DFT results

Formula	Space group	Method	Calculated Eg (LAK) [eV]	measured
trigonal GST-225	-	LAK	0.22	optical gap 0.5 eV (hexagonal)
CaPbSr	Pnma, #62	LAK	0.40	-